Simulation summary

Ir(acac)2 + H → Ir(acac) + H(acac) (all species adsorbed on Ir(111)), Hacac: acetylacetone (enol), acac: acetylacetonate; rev-vdW-DF2 (remark: the saddle is only one stage's, and another may be higher; the barrier may be too low, as DFT didn't follow the whole path; DFT didn't follow the whole path); length of the breaking Ir-O bond in the transition state: 2.69 Å; O-H bond length in the transition state (forming bond): 1.00 Å; rigid-slab imaginary frequency at the first-order saddle point, given as a positive number: 34 cm⁻¹; q<sub>ads</sub>(TS), net Bader charge: -0.18 e; ZPE correction to E<sub>a</sub>,fwd: 0.01 eV